Simulation summary

Zn at the coincidence interface of Ir(111) with Si-terminated 3C-SiC(111), one solute atom per 0.77 nm², matched at 4:3 surface cells, rotated by 30°, SiC strained by 1.9% and 1.9%; r2SCAN (remark: not checked against measurements; an idealized interface, with no sites tried inside the SiC; the conductor would break within itself first); E_seg^FS, solute from a bulk substitutional site in Ir to the Ir fracture surface (negative = binding): -0.60 eV
S at the Ir(111)/TaN(0001) coincidence interface with N-terminated WC-type TaN, one solute atom per 1.02 nm², with TaN strained 2.7% and 2.7% to fit a 16:13 surface-cell match at 13.9° rotation; r2SCAN (remark: not checked against measurements; an idealized interface, with no sites tried inside the TaN; the fracture surfaces are metastable; the host has moments that may be an artifact); E_seg^FS, solute from a bulk substitutional site in Ir to the Ir fracture surface (negative = binding): -4.98 eV
Ge at the Σ5 (001) twist grain boundary in fcc Ir, one segregated atom for every 0.74 nm² of boundary; r2SCAN (remark: not checked against measurements); surface segregation energy from a substitutional site in bulk Ir, solute at its most stable site on either fracture surface (negative if bound): -2.75 eV
Ti at the Ir(111)/N-terminated wurtzite AlN(000-1) coincidence interface, one solute atom per 0.77 nm², with AlN strained 1% and 1% to fit a 4:3 surface-cell match at 30° rotation; r2SCAN (remark: not checked against measurements; an idealized interface, with no sites tried inside the AlN; the fracture surfaces are metastable); E_seg^FS, solute from a bulk substitutional site in Ir to the Ir fracture surface (negative = binding): -1.91 eV
Cu at the coincidence interface of Ir(111) with bcc Ta(110), areal solute density 1/0.77 nm⁻², commensurate 6:5 surface cells, θ = 19.5°, ε(Ta) = 0.8%, -1.3%; r2SCAN (remark: not checked against measurements; an idealized interface, with no sites tried inside the Ta; the conductor would break within itself first); E_seg^FS, solute from a bulk substitutional site in Ir to the Ir fracture surface (negative = binding): -0.37 eV